DFT results

r²SCAN predicts that cubic CsRbNaYCl6 (F-43m) has a cell length a of 10.67 Å, a density of 2.969 g/cc and a mean distance to the closest neighbouring atom of 2.861 Å.
PBEsol predicts that orthorhombic CrNi3 (Pmmm) (under biaxial strain of +0.5% in the (001) plane) has a cell length a of 2.457 Å, a unit-cell parameter b of 3.532 Å, a lattice constant c of 4.853 Å, a density of 8.993 g/cc, a mean distance to the closest neighbouring atom of 2.415 Å and a minimum first-shell distance around Ni of 2.405 Å.
rev-vdW-DF2 predicts that PF3 (P63) (at 4 GPa) has a cell length a of 5.299 Å, a lattice constant c of 4.428 Å, a density of 2.713 g/cc, a mean distance to the closest neighbouring atom of 1.610 Å, a minimum first-shell distance around P of 1.610 Å and a maximum first-shell bond length around phosphorus of 1.610 Å.
r²SCAN gives orthorhombic SiCP2 (Pmn21) a cell length a of 3.236 Å, a unit-cell parameter b of 5.506 Å, a lattice constant c of 6.658 Å, a density of 2.857 g/cc and a mean distance to the closest neighbouring atom of 1.896 Å.
rev-vdW-DF2 predicts that Nb2MoS2Se4 (P3m1) (+1.2% uniaxial strain along [11-20]) has a cell length a of 3.349 Å, a lattice constant c of 19.55 Å, a density of 5.740 g/cc, a mean distance to the closest neighbouring atom of 2.540 Å, a minimum first-shell distance around S of 2.449 Å and a maximum first-shell bond length around sulfur of 2.464 Å.
r²SCAN predicts that trigonal Pd2AuCuSn4 (P-3m1) has a cell length a of 4.139 Å, a lattice constant c of 10.95 Å, a density of 9.689 g/cc and a mean distance to the closest neighbouring atom of 2.700 Å.
r²SCAN gives NiAs-type AlP (P63/mmc) (under biaxial strain of -1.5% in the (11-20) plane) a cell length a of 3.563 Å, a lattice constant c of 5.631 Å, a density of 3.070 g/cc, a mean distance to the closest neighbouring atom of 2.487 Å, a minimum first-shell distance around P of 2.487 Å and a maximum first-shell bond length around phosphorus of 2.512 Å. In experiments on unstrained AlP (zincblende, F-43m), the density is 2.38 g/cm³.
PBEsol predicts that Y2Mn3FeSi4 (P-4m2) has a cell length a of 3.844 Å, a lattice constant c of 10.14 Å, a density of 5.662 g/cc, a mean distance to the closest neighbouring atom of 2.453 Å, a minimum first-shell distance around Si of 2.306 Å and a maximum first-shell bond length around silicon of 2.471 Å.
r²SCAN gives monoclinic La2SiO5 (C2/c) (under biaxial strain of +3% in the (001) plane) a cell length a of 11.78 Å, a unit-cell parameter b of 12.21 Å, a lattice constant c of 11.40 Å, a density of 4.754 g/cc, a mean distance to the closest neighbouring atom of 1.920 Å and a minimum first-shell distance around Si of 1.637 Å.
HSE06 gives orthorhombic ordered MgSe0.5S0.5 (Pmc21) a cell length a of 4.123 Å, a unit-cell parameter b of 7.139 Å, a lattice constant c of 6.618 Å, a density of 2.722 g/cc and a mean distance to the closest neighbouring atom of 2.480 Å.
r²SCAN predicts that tetragonal CSi7 (P-4m2) (uniaxially strained by -3% along [110]) has a cell length a of 3.610 Å, a lattice constant c of 10.51 Å, a density of 2.531 g/cc, a mean distance to the closest neighbouring atom of 2.206 Å, a minimum first-shell distance around C of 2.061 Å and a maximum first-shell bond length around carbon of 2.061 Å.
HSE06+D3 predicts that rhombohedral Sb2Se2Te (R-3m) (uniaxially strained by -1% along [11-20]) has a cell length a of 4.088 Å, a lattice constant c of 29.80 Å, a density of 6.151 g/cc, a mean distance to the closest neighbouring atom of 2.849 Å, a minimum first-shell distance around Te of 3.121 Å and a maximum first-shell bond length around tellurium of 3.125 Å. In experiments on unstrained Sb2Se2Te (hexagonal, R-3m), a = 4.12, c = 29.5 Å (single crystal, approximate, end of single-phase solid solution range).